Mn2Ga2Ge (C2/m), (010) surface by r2SCAN meta-GGA => workfunction 4.48 eV
Ag3SnTe4 (I-42m), (001) surface by r2SCAN meta-GGA => workfunction 5.47 eV
WMo3 intermetallic (Fm-3m), (211) slab by DFT-LDA => workfunction 4.43 eV
ThCr2Si2C(102) surface (P4/mmm) by r2SCAN meta-GGA => workfunction 3.80 eV
CaRhAu intermetallic (Imma), (110) slab by r2SCAN meta-GGA => workfunction 3.30 eV
Ru2Ir3 intermetallic (C2/c), (20-1) slab by r2SCAN meta-GGA => workfunction 5.41 eV
strontium telluride Sr2Te (R-3m), (0001) slab by r2SCAN+rVV10 => workfunction 3.47 eV
scandium silicide Sc5Si4 (Cmce), (201) slab by r2SCAN meta-GGA => workfunction 3.90 eV
hafnium sulfide Hf2S (P63/mmc), (10-10) slab by r2SCAN meta-GGA => workfunction 4.16 eV
yttrium rhodium germanide Y2Rh3Ge (R-3m), (11-23) slab by r2SCAN meta-GGA => workfunction 3.72 eV
Hf4BN2(10-14) surface (R-3m) by r2SCAN meta-GGA => workfunction 3.71 eV
ZrRh (Cmcm), (101) surface by r2SCAN meta-GGA => workfunction 3.79 eV
TaNb6Au intermetallic (Pm-3), (312) slab by r2SCAN meta-GGA => workfunction 3.89 eV
K2AuHg intermetallic (P21/m), (10-2) slab by r2SCAN meta-GGA => workfunction 2.24 eV
scandium germanide Sc5Ge3 (P63/mcm), (0001) slab by r2SCAN meta-GGA => workfunction 2.63 eV
Y4SbS2(012) surface (Cmcm) by r2SCAN+rVV10 => workfunction 3.59 eV